{"compound": "ordered In0.5Ga0.5Se0.75Te0.25", "space_group": "Cm", "system": "+1% biaxial strain parallel to (100)", "method": "LDA", "volume [Å³ per atom]": 27.6}
{"compound": "tantalum tungsten germanide (TaWGe)", "space_group": "P4/nmm", "method": "HSE06", "calculated electronic band gap [eV]": 0.00}